DFT results

1. ordered In0.25Al0.75As in P-43m, cubic, O_i, an ordered alloy: DFT (r2SCAN) QTAIM charge of the O atom with the defect in the 0 charge state -1.46 e, QTAIM charge of the O atom with the defect in the -2 charge state -1.76 e